Simulation summary

NpF5 (#15)
functional: r2SCAN+rVV10
hole effective mass along the c axis: 5.3 m₀
hole effective mass along [010]: 43 m₀

NbVCu2Ge4 (P4mm)
functional: r2SCAN
V/N: 14.5 Å³ per atom